First-principles data

compound; system; theory; remark; built-in potential at zero displacement field (top minus bottom electron barrier) [V]
Pt(001)/P4mm-PbTiO3(001)/Pt(001) junction in short circuit; 17 cation planes thick, ending in PbO, fcc Pt strained to fit the film, single domain, with Ba in place of all the outermost cations at its top interface; TASK on r²SCAN+rVV10 geometries; "not checked against measurements; carriers spilled into the film in r2SCAN+rVV10, so barriers and fields reflect a pinned band edge, not the interface; an interface reacted; such voltages were far off in lab checks, mostly with the wrong sign"; -0.45
a shorted capacitor of polar (Pca21) Hf0.5Zr0.5O2 (001) between W(110) electrodes; 8 cation planes thick, ordered alloy, bcc W strained to fit the film, abrupt single-domain model, polarization counted from cubic fluorite, with 1/6 O added for each outermost cation at its top interface; r²SCAN+rVV10; "not checked against measurements; such voltages were far off in lab checks, mostly with the wrong sign"; -0.01
a shorted capacitor of polar (Pca21) Hf0.5Zr0.5O2 (111) between Ru(0001) electrodes; 6 cation planes thick, ordered alloy, hcp Ru strained to fit the film, abrupt single-domain model, polarization counted from cubic fluorite, with Ta in place of all the outermost cations and 1/2 O added for each outermost cation at its top interface; PBEsol on r²SCAN+rVV10 geometries; "not checked against measurements; such voltages were far off in lab checks, mostly with the wrong sign"; -0.50
shorted capacitor of wurtzite Al0.67Sc0.33N (0001) on Ti-ended TiN(111) and under Ru(0001); 8 cation planes thick, ordered alloy with zigzag chains of the rarer cation, rock-salt TiN and hcp Ru strained to fit the film, abrupt single-domain model; PBEsol on r²SCAN+rVV10 geometries; "not checked against measurements; the bottom electrode is strained by up to 5.6%; such voltages were far off in lab checks, mostly with the wrong sign"; 0.36
short-circuited Al(111)/wurtzite Al0.67Sc0.33N(0001)/Al(111) capacitor; 8 cation planes thick, ordered alloy with zigzag chains of the rarer cation, fcc Al strained to fit the film, abrupt single-domain model, with 1 N removed and 1 O added for each outermost cation at its top interface; TASK on r²SCAN+rVV10 geometries; "not checked against measurements; an electrode reconstructed; carriers spilled into the film in r2SCAN+rVV10, so barriers and fields reflect a pinned band edge, not the interface; such voltages were far off in lab checks, mostly with the wrong sign"; -1.02
shorted capacitor of polar (Pca21) Hf0.5Zr0.5O2 (001) on W(110) and under Mo(110); 8 cation planes thick, ordered alloy, bcc W and bcc Mo strained to fit the film, abrupt single-domain model, polarization counted from cubic fluorite; LDA on r²SCAN+rVV10 geometries; "not checked against measurements; sensitive to the k-mesh; such voltages were far off in lab checks, mostly with the wrong sign"; -0.15
shorted FeCAP made of (001)-oriented Pca21 Hf0.5Zr0.5O2 and Mo(110) electrodes; bcc Mo strained to fit an ordered-alloy film of 8 cation layers, sharp interfaces, single domain, P defined relative to cubic fluorite, additional F incorporated at the top-electrode interface (1/2 per outermost cation); TASK on r²SCAN+rVV10 geometries; "not checked against measurements; such voltages were far off in lab checks, mostly with the wrong sign"; 0.00
short-circuited Pt(111)/wurtzite Al0.67Sc0.33N(0001)/Pt(111) capacitor; 8 cation planes thick, ordered alloy with zigzag chains of the rarer cation, fcc Pt strained to fit the film, abrupt single-domain model, with 1/3 H added for each outermost cation at its top interface; r²SCAN+rVV10; "not checked against measurements; such voltages were far off in lab checks, mostly with the wrong sign"; 0.04
short-circuited TiN(111)/Hf0.5Zr0.5O2(001)/TiN(111) capacitor with a polar Pca2_1 film and Ti-terminated electrodes; 8 cation planes thick, ordered alloy, rock-salt TiN strained to fit the film, abrupt single-domain model, polarization counted from cubic fluorite, with Ti in place of all the outermost cations at its top interface; LDA on r²SCAN+rVV10 geometries; "not checked against measurements; sensitive to spin; such voltages were far off in lab checks, mostly with the wrong sign"; 0.33
shorted SrRuO3(001)/BaTiO3(001)/SrRuO3(001) MFM stack (tetragonal P4mm ferroelectric, RuO2 electrode termination); 17 cation planes thick, ending in BaO, cubic perovskite SrRuO3 strained to fit the film, abrupt single-domain model, with Sr in place of all the outermost cations at its top interface; RPBE on r²SCAN+rVV10 geometries; "not checked against measurements; sensitive to spin; a band edge may be pinned at the Fermi level; such voltages were far off in lab checks, mostly with the wrong sign"; 0.05
(0001)-oriented wurtzite Al0.67Sc0.33N between short-circuited titanium-terminated TiN(111) electrodes; 8 cation planes thick, ordered alloy with zigzag chains of the rarer cation, rock-salt TiN strained to fit the film, single domain, with 1/3 N added for each outermost cation at its top interface; TASK on r²SCAN+rVV10 geometries; "not checked against measurements; the electrode is strained by up to 5.6%; an interface reacted; carriers spilled into the film in r2SCAN+rVV10, so barriers and fields reflect a pinned band edge, not the interface; such voltages were far off in lab checks, mostly with the wrong sign"; -0.58
shorted SrRuO3(001)/PbTiO3(001)/SrRuO3(001) MFM stack (tetragonal P4mm ferroelectric, SrO electrode termination); 17 cation planes thick, ending in TiO2, cubic perovskite SrRuO3 strained to fit the film, abrupt single-domain model, with Hf in place of all the outermost cations at its top interface; PBEsol on r²SCAN+rVV10 geometries; "not checked against measurements; sensitive to spin; a band edge is near the Fermi level in r2SCAN+rVV10, so carriers may spill into the film; carriers spilled into the film in r2SCAN+rVV10, so barriers and fields reflect a pinned band edge, not the interface; such voltages were far off in lab checks, mostly with the wrong sign"; -0.19